PET-OMat-S (machine-learned potential) predicts that an Ag-on-Ir substitution (site 2 of 4) in La₃Ir₈In intermetallic in Cm (on 1 of 24 sublattice sites) (remark: doubtful) has an energy of substitution of 0.64 eV.